Calculated properties

r²SCAN+rVV10 predicts that Ba1 Ca1 Si1 in P63mc has a shear modulus of elasticity of 20 GPa and a Young's modulus of 49 GPa.
DFT-r2SCAN predicts that B8 Ga23 Gd1 N32 in P1 has a shear modulus of elasticity of 98 GPa and a Young's modulus of 251 GPa.